Calculated properties

Ag2Ni3Sn2 (No. 8) was studied in r2SCAN+rVV10, where its density of states N(E) averaged over approximately E_F ± 0.2 eV equals 0.596 states/eV per atom.

Within DFT (PBE), Nb2AlC MAX phase is found to have a density of states N(E) averaged over approximately E_F ± 0.2 eV of 0.404 states/eV per atom.

Within optB88-vdW, the (110) facet of body-centered cubic tantalum metal (18.5-Å-thick slab) is found to have a density of states N(E) averaged over approximately E_F ± 0.2 eV of 1.281 states/eV per atom.

The (11-20) facet of bismuth-I (4.6-Å-thick slab) was studied in DFT (PBEsol), where its density of states N(E) averaged over approximately E_F ± 0.2 eV equals 0.298 states/eV per atom.

3R-NbSe2 (R3m) was studied in LDA (VWN), where its density of states N(E) averaged over approximately E_F ± 0.2 eV equals 0.870 states/eV per atom and its ⟨v_F⟩ equals 2.630 10⁵ m/s.

Within r2SCAN meta-GGA, a (010) surface slab of Th2SiGe (film thickness ~12 Å, plane indexed on the ordered lattice) is found to have a density of states N(E) averaged over approximately E_F ± 0.2 eV of 0.762 states/eV per atom.

The (001) facet of orthorhombic manganese phosphide (No. 62) (5.8-Å-thick slab) was studied in MS2, where its density of states N(E) averaged over approximately E_F ± 0.2 eV equals 0.603 states/eV per atom, its electron spin polarization in an energy window around E_F equals -29.86 % and its largest local magnetic moment (spin contribution) equals 2.396 μB.

The (110) facet of chromium tetraboride (CrB4) (No. 71) (9.6-Å-thick slab) was studied in BLYP (remark: doubtful), where its density of states N(E) averaged over approximately E_F ± 0.2 eV equals 0.328 states/eV per atom.

Within WC, the (110) surface of beta-tin Si (I41/amd) (6.7 Å film) is found to have a density of states N(E) averaged over approximately E_F ± 0.2 eV of 0.443 states/eV per atom.

Within DFT-LDA, the (010) facet of ScNbSi4 (No. 38) (7.3-Å-thick slab) is found to have a density of states N(E) averaged over approximately E_F ± 0.2 eV of 0.658 states/eV per atom.

Within DFT (PBEsol), PtCu2 (No. 139) is found to have a density of states N(E) averaged over approximately E_F ± 0.2 eV of 0.374 states/eV per atom and a ⟨v_F⟩ of 7.935 10⁵ m/s.

Within DFT (PBE), the (100) facet of RuNbO4 (No. 65) (9.7-Å-thick slab) is found to have a density of states N(E) averaged over approximately E_F ± 0.2 eV of 0.802 states/eV per atom.

Within DFT (PBEsol), the (0001) facet of VAlO3 (No. 148) (9.1-Å-thick slab) is found to have a density of states N(E) averaged over approximately E_F ± 0.2 eV of 0.752 states/eV per atom, an electron spin polarization in an energy window around E_F of 99.64 % and a largest local magnetic moment (spin contribution) of 1.298 μB.

Within revPBE, a (001) surface slab of Ba2IrO4 (film thickness ~13 Å, plane indexed on the ordered lattice) is found to have a density of states N(E) averaged over approximately E_F ± 0.2 eV of 0.527 states/eV per atom.

A (100) surface slab of WGeSi (~8 Å thick) was studied in DFT (PBE), where its density of states N(E) averaged over approximately E_F ± 0.2 eV equals 0.546 states/eV per atom.

lithium-intercalated graphite (LiC6) was studied in DFT (PBE), where its density of states N(E) averaged over approximately E_F ± 0.2 eV equals 0.169 states/eV per atom.

TiSnSSe3 (No. 6) was studied in r2SCAN+rVV10, where its density of states N(E) averaged over approximately E_F ± 0.2 eV equals 0.231 states/eV per atom.

Within r2SCAN+rVV10, the (010) facet of Fe2CoNi (No. 8) (5.0-Å-thick slab) is found to have a density of states N(E) averaged over approximately E_F ± 0.2 eV of 0.802 states/eV per atom, an electron spin polarization in an energy window around E_F of -54.78 % and a largest local magnetic moment (spin contribution) of 3.160 μB.

Within r2SCAN meta-GGA, the (010) surface of Zr2TiNbN4 (C2/m) (4.7 Å film) is found to have a density of states N(E) averaged over approximately E_F ± 0.2 eV of 0.546 states/eV per atom.

Within DFT (PBEsol), AgInSTe (R3m) is found to have a density of states N(E) averaged over approximately E_F ± 0.2 eV of 0.376 states/eV per atom and a ⟨v_F⟩ of 5.312 10⁵ m/s.

The (110) facet of tetragonal strontium disilicide (4.7-Å-thick slab) was studied in PBEsol+D3, where its density of states N(E) averaged over approximately E_F ± 0.2 eV equals 0.357 states/eV per atom.

GaAl3As4 (No. 164) was studied in DFT (PBE), where its density of states N(E) averaged over approximately E_F ± 0.2 eV equals 0.284 states/eV per atom.

Within r2SCAN meta-GGA, Ni2Cu5 (C2/m) is found to have a density of states N(E) averaged over approximately E_F ± 0.2 eV of 0.490 states/eV per atom.

Within DFT (PBE), a (001) surface slab of nickel monosilicide (NiSi) (~11 Å thick) is found to have a density of states N(E) averaged over approximately E_F ± 0.2 eV of 0.371 states/eV per atom.